Computed values

formula & space group & method & incompressibility [GPa] \\
\hline
Zn$_{4}$Au$_{3}$Ba$_{2}$Ge & P-4m2 & PET-OMAD-S (machine-learned potential) & 63 \\
In$_{3}$MgCo & Pm-3m & rVV10 & 47 \\
Sn$_{4}$AuPd & P4/mmm & PET-OMAD-S (machine-learned potential) & 77 \\
CsHBr$_{2}$ & I4/mcm & r²SCAN & 11 \\
MgLi2SiSTe3 & Cm & PET-OMAD-S+D3(BJ) (machine-learned potential) & 36 \\
Al2GeO5 & Pnnm & MACE-MPA-0 (machine-learned potential) & 130 \\
GaRh$_{2}$CaSi & P4/nmm & MACE-MPA-0 (machine-learned potential) & 109 \\
GaAl5As4Sb2 & P2 & GGA-PBEsol & 64 \\
Au$_{3}$Sr$_{2}$ & Cmcm & PET-OMAD-S (machine-learned potential) & 48 \\
CuAu$_{4}$ & I4/m & PET-OMat-S (machine-learned potential) & 134 \\
Al$_{3}$Fe$_{4}$Ta & P4/mmm & PET-OMat-S (machine-learned potential) & 184 \\
Sn5HgSe6 & C2/m & GGA-PBEsol & 57 \\